Simulation summary

gaseous CrBr, name: chromium monobromide by ωB97M-V//ωB97X-D3(BJ) (remark: not checked against measurements) -> vertical ionization potential 8.22 eV, adiabatic ionisation potential (AIP) 8.16 eV, vertical electron affinity 1.04 eV
reaction Ru(EtCp)(dmpd)* → Ru(EtCp)* + dmpd* on Ru(0001) precovered with 5.0 H per nm², 1.59 nm² cell, dmpd: 2,4-dimethylpentadienyl by optB88-vdW//rev-vdW-DF2 (remark: the same calculation in rev-vdW-DF2 missed its lab check on clean surfaces' barriers; the search may have missed a lower arrangement of the layer; DFT didn't follow the whole path; the clean surface's value is doubtful) -> ΔEa,app (covered − clean), with gas-phase reference states -0.05 eV